Computed values

* cubic Ir [Fm-3m], Cl-O pair (Cl off-centre on a vacant Ir site and O off-centre on a vacant Ir site), 108-site supercell: RPBE on rescaled r2SCAN geometries (remark: the same calculation in r2SCAN missed its lab check on indium's pairs in Cu and Ag; may include binding to the vacancies beside the guests; the two sharing one site, which wasn't tried, may be lower; the interaction reaches far, so further shells and periodic images may matter) binding energy (of the most stable configuration found, positive if they attract) 1.717 eV
* S adsorbed on clean Rh(111), coverage 5.4 nm⁻², 0.75 nm² cell: r2SCAN+rVV10 (remark: r2SCAN+rVV10's magnetism here may be an artefact) mean Bader charge before the modification (surface Rh bonded to 1 S of the added atoms) -0.05 e, mean Bader charge after the modification (surface Rh bonded to 1 S of the added atoms) 0.08 e, mean length of the intact back bonds to Rh before the modification (surface Rh bonded to 1 S of the added atoms) 2.668 Å, mean length of the intact back bonds to Rh after the modification (surface Rh bonded to 1 S of the added atoms) 2.683 Å
* MgO, Re_{Mg} center, net spin 2 μB at charge +3 and 3 μB at charge +2: r²SCAN (remark: this method missed its lab check) transition level above valence band (+3/+2) 0.43 eV, transition level below conduction band (+3/+2) 5.26 eV
* amorphous Ga₂O₃, O atom (bonded to 3 Ga; 2.76 Å from the defect) at an O vacancy (charge +2; the missing O was bonded to 3 Ga; nearest metals Ga at 1.7 Å, Ga at 2.0 Å, Ga at 2.8 Å, Ga at 3.3 Å and Ga at 3.3 Å): LAK on r2SCAN geometries (remark: such values missed their lab check; a learned potential made the glass; includes a lasting rearrangement of the glass) quadrupole coupling C_Q of ¹⁷O 3.71 MHz
* (La + W)-doped rutile TiO₂ (16-f.u. cell, Ti sites substituted with 2 La and 1 W), lowest arrangement found, stress-free, space group P1, the ideal rutile cell's axes a ≤ b: r2SCAN+rVV10 (remark: not checked against measurements; the rutile cell is partly reconstructed; the rutile cell can't hold a distortion that may lower it) lattice constant a 4.744 Å, lattice constant b 4.749 Å, lattice constant c 3.113 Å, volume per formula unit 34.85 Å³, largest deviation of a cell angle from 90° 4.8 degrees
* amorphous GaZnO_x (Ga/Zn = 1/5), O atom (bonded to 4 Zn; 2.88 Å from the defect) at an O vacancy with one H 2.4 Å away (charge -1; as H on metal; the missing O was bonded to 4 Zn; the metals nearest to the vacant site are Zn at 1.6 Å, Zn at 1.6 Å, Zn at 1.8 Å, Zn at 2.3 Å and Zn at 3.2 Å): r²SCAN (remark: not checked against measurements; a learned potential made the glass; the structure isn't a minimum in HSE06; it may ionize in a larger cell; metals trap two of the electrons, and in HSE06 such forms are almost never as stable as charge +1; without the cell's charged background, about 0.2 eV higher per unit of positive charge; with the core hole its sign may differ) initial-state O 1s binding-energy shift (relative to its element's mean in the defect-free film) 0.08 eV, initial-state O 1s binding-energy shift (relative to the same atom without the defect) 0.01 eV
* *CH₃CNHCH → *CH₃CNCH + *H on the Co/Si-terminated CoSi₂(110) facet: harmonic transition-state theory on r2SCAN+rVV10//rev-vdW-DF2 (remark: the same calculation in rev-vdW-DF2 missed its lab check on barriers) log10 of the forward rate constant in s⁻¹ (200 °C) 0.0, log10 of the forward rate constant in s⁻¹ (300 °C) 2.4, log10 of the forward rate constant in s⁻¹ (400 °C) 4.0, log10 of the backward rate constant in s⁻¹ (300 °C, per site at unit coverages) 1.1
* CH3CH2OH adsorbed on Ru(0001) precovered with 0.6 cymene per nm², 1.59 nm² cell, cymene: p-cymene: rev-vdW-DF2 (remark: this method missed its lab check on clean surfaces; the clean surface's cell may differ in width) change in adsorption energy from the clean surface (positive if weaker) 0.09 eV
* 4H-SiC [P6₃mc], nearest-neighbor Oᵢ–B_{Si} pair, 4H polytype, charge -1, Cs symmetry, local vibrational mode: the highest of 5, shared by the defect's O and B: r²SCAN isotope shift of the harmonic wavenumber (¹⁰B in place of ¹¹B at the defect's B) 10.6 cm-1, isotope shift of the harmonic wavenumber (¹⁸O in place of ¹⁶O at the defect's O) -39.1 cm-1, isotope shift of the harmonic wavenumber (¹³C in place of ¹²C at a C 1.42 Å from the defect's O) -10.8 cm-1
* F diffusion along the Σ11 (113)[1-10] symmetric tilt grain boundary in bcc Mo: r²SCAN (remark: this method missed its lab check) segregation energy from its most stable site in bulk Mo (negative if bound) -2.74 eV
* In-Ga-Zn oxide (amorphous, 3:2:1 metal atomic ratio), O atom (of a hydroxyl; neighbours In at 2.07 Å (which has 5 O), In at 2.14 Å (6 O); H at 0.976 Å; 0.98 Å from the defect) at interstitial H (charge +1; as a hydroxyl; nearest metals In at 2.6 Å, Ga at 2.6 Å, In at 2.8 Å, In at 3.1 Å and In at 3.1 Å): r2SCAN with a full core hole (remark: such values missed their lab check; a learned potential made the glass; includes a lasting rearrangement of the glass) shift of the onset of the O K-edge absorption (relative to the same atom without the defect) 0.71 eV, shift of the centroid of the O K-edge absorption (relative to the same atom without the defect) 0.99 eV
* bromellite (BeO), F_{O} center, net spin 1 μB at charge 0 and 0 μB at charge -1: r²SCAN (remark: one charge is never the lowest (negative U); such values missed their lab check) emission width at 0 K (hole capture at charge -1) 0.89 eV
* the reaction cyclo[C(CH2CH3)CH2CH2CH2CH2]* → cyclo[C(CH2CH3)CH2CH2CH2CH]* + H* on Al-terminated Ni2Al3(10-11): r2SCAN+rVV10//rev-vdW-DF2 (remark: the same calculation in rev-vdW-DF2 missed its lab check) activation barrier from the adsorbed reactant 1.17 eV
* Al-site Zn near the a-Al₂O₃/a-InGaZnO₄ interface, 0.0 Å into the amorphous InGaZnO4 from interface 1, at a site bonded to 5 O: TASK (remark: one site in one model; a metastable level in HSE06; the glass itself may hold the carrier; involves a charge at which the stack's own anions bond to each other; the same calculation in HSE06 missed its lab check) transition level above valence band of amorphous InGaZnO4 (+1/0) 0.37 eV
* (0001) face of alpha-quartz SiO₂ bearing 9.7 geminal silanols per square nanometer, etch step (*O)2SiF(OH) + HF(g) + NH3(g) → (*O)2SiF2 + H2O(g) + NH3(g) (HF replacing OH, with NH3 as the proton's relay), 1.44 nm² cell: HSE06-D3(BJ)//r2SCAN+rVV10 with a ωB97M-V cluster correction (remark: r2SCAN+rVV10 missed its lab check on barriers; a higher saddle may lie on the way; a proton is already shared or passed in the adsorbed state; the saddle covers only a later part of the step; the saddle may be that of another motion) activation barrier (from the adsorbed state) 0.67 eV, overall barrier (largest rise from any state to a later one, desorption included) 1.36 eV
* transition state for diffusion of F into the N-terminated ε-TaN(10-11) surface, 1.2 F atoms/nm², between its most stable site up to 2.15 Å deep and that 2.15 to 4.3 Å deep: rev-vdW-DF2 (remark: the saddle leads to a state with a displaced host atom) height of F above the clean surface's top atoms -4.23 Å, distance from F to the nearest Ta 1.95 Å, distance from F to the nearest N 2.25 Å, Bader charge of F -0.80 e
* bare β-Si3N4(0001), N atom (in C6H18N3Si; bonded to 2 C and Si, and to Si of the surface; N-C 1.49 Å, N-Si 2.09 Å, N-surface Si 1.80 Å) of reacted SiH(NMe2)3 (split into C6H18N3Si (on N and Si) and H (on N)), coverage 0.67 per nm²: r2SCAN ΔSCF on r2SCAN+rVV10 geometries (remark: its lab check passed, but had no case like this; the surface is metastable, as it has a lower form; other products may be lower) core-level N 1s binding energy (from the vacuum level of the adsorbate-free surface, calibrated to one measured line) 404.95 eV, core-level N 1s binding-energy shift (relative to the substrate's own line) 2.31 eV, initial-state part of the N 1s shift (relative to the substrate's own line) 2.06 eV, final-state (screening) part of the N 1s shift (relative to the substrate's own line) 0.25 eV
* O vacancy with added H and OH near the interface of SiO2 on the polar faces of 4H-SiC, 0.9 Å into the amorphous SiO2 from interface 1, the Si face, (0001), of 4H-SiC against SiO2: HSE (remark: one site in one model; a lower structure may be missing; this method missed its lab check) transition level above valence band of 4H-SiC (+2/+1) 1.01 eV, transition level above valence band of 4H-SiC (+1/0) 2.13 eV
* amorphous GeSe, reaction Ge-Ge + HCl → Ge-Cl + H-Ge of one molecule with one Ge-Ge bond, at the bond with the lowest transition state found: r2SCAN on r2SCAN+rVV10 geometries (remark: barely checked against measurements; a learned potential made the glass; probably about 0.2 eV too low, to judge by coupled cluster on molecules; the molecule may have easier ways to react; the attacked bond doesn't fully break) activation barrier (from the molecule's lowest state beside the bond) 0.67 eV
* Os [P63/mmc], free-standing 0.65 nm thick (0001) film, 3 atomic layers, with 7.7 F atoms/nm² adsorbed in an ordered layer on the top face, 300 K, current along [11-20], by projection on atomic spheres: r²SCAN share of the ballistic conductance (on the adsorbed F) 2.7 %, share of the ballistic conductance (layer 1 from the top) 43.4 %, share of the ballistic conductance (layer 2 from the top) 15.3 %, share of the ballistic conductance (layer 3 from the top) 38.6 %
* InP(100)-(2×2), ending in P dimers with one H each, recoil ejection of H from the surface, kick along the outward normal to the H atom, which has 1 H-P bond to the surface and is outermost, 1.39 nm² cell at 0 K, one trajectory after a recoil of 3.532 eV: r2SCAN molecular dynamics rise of the H (at 2.22 fs) 0.53 Å, rise of the H (at 5.36 fs) 1.05 Å, rise of the H (at 10.44 fs) 1.55 Å, rise of the H (at 18.03 fs) 2.06 Å
* defect complex of C_O and F near the interface of amorphous HfO₂ on amorphous InGaZnO₄, 6.1 Å into the amorphous InGaZnO4 from interface 1: HSE (remark: one site in one model; shallow levels aren't counted; includes a wider rearrangement of the stack) stable charge across the gap of amorphous InGaZnO4 5 e
* w-AlN:Y with Y at 8.33% of cation sites, (0001) film at +3% biaxial strain, one quasi-random Al44Y4N48 cell, lowest unconstrained path found for polarization reversal in 48 formula units: GGA-PBEsol (remark: not checked against measurements) switching barrier 59.7 meV per formula unit
* GeH(GeH₃)₂-GeH₃ germanium cluster model with its Ge-Ge bond oxidized by H₂O₂ and HF in aqueous solution, 3 further explicit waters, etchant at 1 mol/L, its parts already together, one-step oxidation: r2SCAN-D4/SMD//B3LYP-D4 (remark: this method missed its lab check; the change with temperature is unreliable; B3LYP-D4 and ωB97M-V disagree, so the saddle may be misplaced; ωB97M-V's barriers for Ge and SiGe are far above those from measured etch rates) log10 of the Eyring rate per bond in s⁻¹ (80 °C, 1 mol/L of preassociated etchant) -2.8